Computed values

| Crystal | Symmetry | System | Theory | Remark | Result |
|---|---|---|---|---|---|
| Sr$_2$In$_2$O$_5$ | - | (100) film, about 14 Å thick (on the ordered crystal's own axes) | TASK | - | CBM depth below vacuum 0.94 eV |
| ordered In$_{0.2}$Al$_{0.8}$P(100) surface | No. 82 | 4.4 Å film | r2SCAN | - | calculated band gap 1.09 eV |
| RhSi$_2$ | No. 12 | Au-on-Rh substitution (Au$_{Rh}$) (site 2 of 2), 1 in 12 | PBEsol | - | unit-cell edge length a 5.607 angstrom; unit cell dimension b 11.07 angstrom; c lattice constant 5.610 angstrom; average nearest-neighbor distance at the 9-coordinate dopant site 2.609 angstrom; volume change per atom 1.272 % |
| ordered Sn$_{2.5}$Si$_{0.5}$N$_4$ | No. 166 | - | r2SCAN | - | effective mass of electrons 0.14 m_e |
| AgSn$_2$As$_3$(010) surface | No. 9 | 12.8 Å film | PBEsol | - | surface formation energy 0.54 J m-2 |
| CrIr2Pd | R-3m | - | HSE06 | - | N(E) within ~0.2 eV of E$_F$ 0.635 states/eV per atom; mean Fermi velocity ⟨v$_F$⟩ 6.321 10⁵ m/s |
| Y2In3Al3N8 | P-4 | - | DD-PBE0 | - | calculated widest band gap in the vicinity of the Fermi level 2.337 eV; calculated HOMO-LUMO energy gap ΔE$_{HL}$ 2.337 eV |
| ScHfRuCo(110) surface | No. 216 | 4.4 Å film | HSE06 | doubtful | workfunction 3.93 eV |
| OsTlCl$_6$ | No. 166 | neutral antisite Cl on the Os sublattice (Cl$_{Os}$), 32-atom cell | r2SCAN | - | total spin magnetic moment of the cell 3 μB; maximum site-projected spin moment 1.761 μB |
| Zr3Ti3NiSb2 | P31m | - | vdW-DF2 | - | N(E) within ~0.4 eV of E$_F$ 1.055 states/eV per atom |
| dihafnium nitride (Hf$_2$N) | No. 58 | - | r2SCAN | - | unit-cell edge length a 5.183 angstrom; unit cell dimension b 5.491 angstrom; c lattice constant 3.229 angstrom; density ρ 13.41 g cm⁻³; average nearest-neighbor distance 2.233 angstrom; shortest nearest-neighbor distance 2.233 angstrom |
| SrRuIrSi$_2$(100) surface | No. 119 | 10.4 Å film | HSE06 | doubtful: it includes the strain energy of another functional's geometry | surface formation energy 1.93 J m-2 |